Formula & Case & Functional & Remark & Result \\
\hline
sapphire (Al$_{2}$O$_{3}$) & yttrium incorporated on the aluminum sublattice neighboring an aluminum vacancy (Y$_{\mathrm{Al}}$–V$_{\mathrm{Al}}$), charge 0, spin 1/2, about C1 symmetry, nucleus: Al with 6 O at 1.82 to 2.00 Å, 1.87 Å from the atom with the most spin & HSE06 & a lower, rearranged state exists & ²⁷Al C$_{Q}$ -2.60 MHz; asymmetry parameter η 0.32; spin-up minus spin-down electron count in the atom's Voronoi cell -0.007 electrons; PAW-sphere s spin population of the atom -0.003 electrons; p contribution to the site's PAW-sphere spin magnetisation -0.005 electrons; d-projected spin magnetization within the atom's PAW sphere -0.001 electrons \\
wurtzite AlN & sodium incorporated on the aluminum sublattice (Na$_{\mathrm{Al}}$), charge 0, spin 1, about Cs symmetry, nucleus: Al with 4 N at 1.87 to 1.91 Å, 1.91 Å from the atom with the most spin, mean of 2 alike & r²SCAN on HSE06 geometries & - & ²⁷Al C$_{Q}$ 5.73 MHz; spin-up minus spin-down electron count in the atom's Voronoi cell -0.001 electrons \\